DFT results

At the DFT (PBEsol) level, scheelite-type YVO4 in I41/a (-1.2% biaxial strain in the (100) plane) shows a strain energy E_s of 2.451 meV/atom and an avg. in-plane stress (+ = tension) of -2.602 GPa.
At the PET-OMat-S (machine-learned potential) level, Ni₆PtCoSi₈ in Pm, No. 6 (biaxial ε_∥ = -3%, (001) plane) shows a strain energy E_s of 16.38 meV/atom and an avg. in-plane stress (+ = tension) of -7.287 GPa.
At the DFT (PBEsol) level, NbCs₃O₄ in Imm2, No. 44 (biaxial ε_∥ = +1.5%, (001) plane) shows a strain energy E_s of 1.197 meV/atom and an avg. in-plane stress (+ = tension) of 0.618 GPa.
At the MACE-MPA-0 (machine-learned potential) level, TiSiO₄ in I4₁/a, No. 88 (+4.5% [110] uniaxial strain, lateral dimensions fixed) shows a strain energy E_s of 20.77 meV/atom and a stress along the uniaxial loading direction (positive for tension) of 15.27 GPa.
According to r2SCAN meta-GGA, Mg2AlBiO6 in R3 (+1.6% biaxial strain in the (0001) plane) has a strain energy E_s of 5.588 meV/atom and an avg. in-plane stress (+ = tension) of 5.621 GPa.
At the MACE-MPA-0+D3(BJ) (machine-learned potential) level, La₂GeBr₂ in P3̄m1, No. 164 (shear strain of +2.25% between the [11̄00] and [112̄0] directions) shows a strain energy E_s of 0.840 meV/atom and a shear stress of 0.372 GPa.
According to EAM (force field), FeCo3Au3 in Cm (+3% uniaxial strain along [100], other dimensions held) has a strain energy E_s of 6.771 meV/atom and a stress along the uniaxial loading direction (positive for tension) of 5.214 GPa.
At the r2SCAN meta-GGA level, rocksalt PbTe in Fm3̄m, No. 225 (shear strain of +3.6% between the [110] and [001] directions) shows a strain energy E_s of 2.172 meV/atom and a shear stress of 0.554 GPa.
At the CHGNet 0.3.0 (machine-learned potential) level, Cr3Mo3Si2 in R-3 (+1% uniaxial strain along [1-100]) shows a strain energy E_s of 0.662 meV/atom and a stress along the uniaxial loading direction (positive for tension) of 1.549 GPa.
At the PET-OMat-S (machine-learned potential) level, SrO₂ in C2/c, No. 15 (shear strain of +1.5% between the [010] and [001] directions) shows a strain energy E_s of 0.338 meV/atom and a shear stress of 0.480 GPa.
At the PET-OMat-S (machine-learned potential) level, Ag₃Sc₃Te₂Se₄ in C2/m, No. 12 (shear strain of +1.12% between the [001] and [010] directions) shows a strain energy E_s of 0.090 meV/atom and a shear stress of 0.106 GPa.
At the rev-vdW-DF2 level, CIF₃ in Cmc2₁, No. 36 (biaxial ε_∥ = +1.5%, (010) plane) shows a strain energy E_s of 0.233 meV/atom and an avg. in-plane stress (+ = tension) of 0.162 GPa.
At the rev-vdW-DF2 level, GeBi₆Te₁₀ in R3̄m, No. 166 (biaxial ε_∥ = -3.6%, (0001) plane) shows a strain energy E_s of 18.74 meV/atom and an avg. in-plane stress (+ = tension) of -2.536 GPa.
At the DFT (PBEsol) level, Zn₂MgO₃ in P3̄m1, No. 164 (biaxial ε_∥ = +0.8%, (0001) plane) shows a strain energy E_s of 1.197 meV/atom and an avg. in-plane stress (+ = tension) of 2.671 GPa.
According to r2SCAN meta-GGA, HgAg₂SiSe₃Te in Cm, No. 8 (biaxial ε_∥ = +0.75%, (010) plane) has a strain energy E_s of 0.666 meV/atom and an avg. in-plane stress (+ = tension) of 0.545 GPa.
According to PET-MAD-S 1.6 (machine-learned potential), In₃Sc₄N₇ in I4/mmm, No. 139 (biaxial ε_∥ = +1%, (001) plane) has a strain energy E_s of 2.452 meV/atom and an avg. in-plane stress (+ = tension) of 3.226 GPa.
According to BEEF-vdW, LuCaNaH₆ in P6̄, No. 174 (biaxial ε_∥ = +1.6%, (112̄0) plane) has a strain energy E_s of 1.733 meV/atom and an avg. in-plane stress (+ = tension) of 1.694 GPa.
At the PET-MAD-S 1.6 (machine-learned potential) level, Ag₂BaAs₂ in I4/mmm, No. 139 (uniaxial strain ∥ [001]: +0.8%) shows a strain energy E_s of 0.255 meV/atom and a stress along the uniaxial loading direction (positive for tension) of 0.458 GPa.
At the MACE-MPA-0 (machine-learned potential) level, In2Al2P3Sb in R3m (-2% biaxial strain in the (11-20) plane) shows a strain energy E_s of 7.597 meV/atom and an avg. in-plane stress (+ = tension) of -2.425 GPa.
At the r2SCAN+D3(BJ)-ATM level, GaZnAgSe₃ in Cm, No. 8 (uniaxial strain ∥ [010]: +0.5%) shows a strain energy E_s of 0.118 meV/atom and a stress along the uniaxial loading direction (positive for tension) of 0.315 GPa.
According to SevenNet-l3i5 (machine-learned potential), PdTiGe in P6̄2m, No. 189 (uniaxial strain ∥ [0001]: +2.4%) has a strain energy E_s of 1.706 meV/atom and a stress along the uniaxial loading direction (positive for tension) of 1.551 GPa.
According to DFT (PBEsol), TiMg₂O₄ in Imma, No. 74 (-2.4% equibiaxial strain in (010), other strain components zero) (remark: doubtful: two programs disagree under PBEsol) has a strain energy E_s of 14.45 meV/atom.
According to MACE-MPA-0 (machine-learned potential), SnWO5 in C2 (+3% uniaxial strain along [010], other dimensions held) has a strain energy E_s of 6.124 meV/atom and a stress along the uniaxial loading direction (positive for tension) of 5.097 GPa.
According to r2SCAN meta-GGA, In₄PdNi₃Sr₄ in Pm, No. 6 (biaxial ε_∥ = +2%, (010) plane) (remark: doubtful) has a strain energy E_s of 3.533 meV/atom.